First-principles data

| Compound | System | Method | Remark | ¹⁷O NMR quadrupolar coupling parameter C_Q [MHz] | ηQ |
|---|---|---|---|---|---|
| a-InGaZnO (In:Ga:Zn = 5:1:6) | O atom (bonded to 1 In, 1 Ga and 2 Zn at 1.82 to 2.29 Å), sample 5, generated by quenching, no defect introduced | r2SCAN | such values missed their lab check; a learned potential made the glass | -2.91 | 0.08 |